DFT results

Crystal & Symmetry & Case & Method & Net spin moment of the cell [μB] & Largest spin moment on one atom [μB] \\
\hline
calcite CaCO3 & R-3c & B substituting for C, 1 in 8 & EV93 & 1.002 & 0.256 \\